We ran r2SCAN on In1 Sc2 Si1 (P2<sub>1</sub>/m, #11) and found that its cell volume per atom is 21.2 Å³ per atom.
We ran r2SCAN on Al1 Hf1 Rh1 Zn1 (F-43m, #216) and found that its cell volume per atom is 15.6 Å³ per atom.
We ran r2SCAN+rVV10 on RbCa2NpBr8 (P2/m) and found that its cell volume per atom is 35.4 Å³ per atom.
We ran r2SCAN on In1 Pt4 Y1 (F-43m, #216) and found that its cell volume per atom is 18.2 Å³ per atom.
We ran r2SCAN on Gd3RhAl3Ge2 (P-62m) and found that its cell volume per atom is 20.1 Å³ per atom.
When Co6 Ga2 Hf3 (Im-3m, #229) is calculated with r2SCAN, the cell volume per atom is 14.0 Å³ per atom.
When Ac1 B1 S3 (Pna2<sub>1</sub>, #33) is calculated with r2SCAN, the cell volume per atom is 22.9 Å³ per atom.
When Hf2Ni2Ir2ZnAl (P-4m2) is calculated with r2SCAN, the cell volume per atom is 14.8 Å³ per atom.
When Pd4AgAu3 (P2/m) is calculated with r2SCAN, the cell volume per atom is 16.1 Å³ per atom.
We ran r2SCAN on Fe1 Ge1 Ni2 (F-43m, #216) and found that its cell volume per atom is 11.5 Å³ per atom.
When CsAgTcCl6 (P-31c) is calculated with r2SCAN+rVV10, the cell volume per atom is 32.4 Å³ per atom.
We ran r2SCAN on Ni4PtCu4 (I4/mmm) and found that its cell volume per atom is 11.5 Å³ per atom.